B-doped diamond (C) with a dopant concentration of 10^18.5 cm⁻³, annealed at 600 °C after growth at 1000 °C and a hydrogen pressure of 10^−1 bar; VASP (PBEsol) (remark: hydrogen from H2 or its compound with the anion, whichever gives it the lower chemical potential); log₁₀ of the valence-band hole concentration in cm⁻³ 17.19; supersaturation Δμ -0.283 eV
Si: silicon with 2 B added and 3 Si removed, structure 276f26; our DFT code (PBEsol); E_rel (start = 0) 0.04 eV
dicalcium phosphate (CaHPO4) [#5]; DFT (r2SCAN); calculated density 2.95 g/cm^3; ΔE vs. competing phases 25 meV/atom; cohesive energy (E_coh) 5.30 eV per atom; vs measured: CaHPO4 (monetite, P-1): density 2.929 g/cm³ (synthetic)
Cl|Ge5Si1|NC at −3% strain with 6×10¹² electrons per cm²; our DFT code (LDA, charged gate); applied gate bias -0.377 V; capacitive equivalent thickness 1.63 nm
SnSe containing 10^19 Na atoms/cm³, grown at 600 °C and anion richness 1 (0 = anion-poor, 1 = anion-rich); VASP (PBEsol with hybrid band edges); log₁₀ of the valence-band hole concentration in cm⁻³ 19.51; log₁₀ of the concentration of compensating charges in cm⁻³ 15.14; base-10 logarithm of the equilibrium solubility in cm⁻³ 20.26; supersaturation Δμ -0.391 eV
CsCl-type cesium bromide; vdW-DF3-opt2; net magnetic moment μ 0.00 Bohr magnetons per atom
SnS doped to 10^19.7 cm⁻³ with sodium, grown at 380 °C in 10^−4 bar of hydrogen with the anion chemical potential a fraction 1 of the way from the anion-poor to the anion-rich limit, and subsequently annealed at 350 °C; VASP (PBEsol) (remark: hydrogen from H2 or its compound with the anion, whichever gives it the lower chemical potential; in holes, at the solubility limit); log₁₀ of the upper limit on doping in cm⁻³ 20.27
BaAl2 [P4/nmm]; DFT (PBE); enthalpy of formation -0.26 eV per atom
Lu2OsIr(311) surface [#225]; DFT (r2SCAN); vacuum work function 3.42 eV
CaAu [Pnma], (100) surface; DFT (PBE); surface energy 0.73 J/m²
ZnTe, doped with 10^20.2 cm⁻³ As, grown at 1000 °C with anion share 0.3 and 10^−1 bar of hydrogen, annealed at 500 °C; VASP (PBEsol with hybrid band edges); log₁₀ of the valence-band hole concentration in cm⁻³ 20.04; base-10 logarithm of the equilibrium solubility in cm⁻³ 19.50; supersaturation Δμ 0.332 eV
Li11Ta3O12F2 [#12]; r2SCAN+rVV10; average volume per atom 8.9 Å³/atom
Rb2Li3InS4 [Ibam]; DFT (r2SCAN); average volume per atom 23.5 Å³/atom
NdRhIn5 [#123]; DFT (PBEsol) (remark: 4f moments left out); net magnetic moment μ 0.00 Bohr magnetons per atom
OV⁰ in strained 3C-SiC (3 side C atoms, ε = (−1.2, −1.2, −1.2)%); r2SCAN with broken-symmetry determinants; energy of the spin-zero state above the triplet 0.18 eV
SiO2: α-quartz with 1 N and 3 O added, in charge state −1, structure b99c77; our DFT code (PBEsol); E_rel (start = 0) -1.42 eV